Ga3Sn5 [Cmmm] / DFT (r2SCAN) / ε_2^inter(0.5 eV) 93 / ε_2^inter(0.75 eV) 36 / ε_2^inter(1 eV) 25 / ε_2^inter(1.25 eV) 22 / ε_2^inter(1.5 eV) 30 / ε_2^inter(2 eV) 29
rhombohedral PuWN3 [R3c] / DFT (r2SCAN) / minimum tungsten–nitrogen bond distance d_min 1.90 angstrom / minimum plutonium–nitrogen bond distance d_min 2.46 angstrom
monoclinic Y2CoPtO6 [P2_1/c] / r2SCAN+U / shear modulus 63.1 GPa / Young's modulus (Y) 170 GPa / Poisson ratio 0.35 / ρ 7.58 g/cc / bulk modulus 182 GPa / A^U 0.39
orthorhombic C4H4IN3 [Cmce] / r2SCAN+rVV10 / formation energy from the elements 0.00 eV/atom
tetragonal CaHf(AsO4)2 [I-4m2] / DFT (r2SCAN) / C11 271 GPa / C12 46.8 GPa / C13 101 GPa / C33 379 GPa / C44 72.7 GPa / C66 26.3 GPa
monoclinic Cs2RbAcBr6 [P2_1/c] / r2SCAN+rVV10 / Cs 5p PDOS per atom integrated over occupied states 6.0 / cesium 5p band centre (filled states only, valence band top at zero) -6.17 eV / Rb 4p PDOS per atom integrated over occupied states 6.0 / rubidium 4p band centre (filled states only, valence band top at zero) -8.63 eV / Ac 6d PDOS per atom integrated over occupied states 1.7 / Ac 5f PDOS per atom integrated over occupied states 0.4
trigonal KNpGeBr6 [P-31c] / r2SCAN+U / Ge quadrupolar coupling constant C_Q (absolute value) 2.67 MHz / highest ν_NQR(Ge) 0.445 MHz / EFG V_zz (Br) -12.8 ×10²¹ V/m² / η_Q(Br) 0.98 / Br quadrupolar coupling constant C_Q (absolute value) 95.5 MHz / highest ν_NQR(Br) 54.9 MHz
tetragonal Mo3CrRh4 [I4/mmm] / DFT (r2SCAN) / product of resistivity and electron mean free path along the least favourable axis 13.4 ×10⁻¹⁶ Ω m²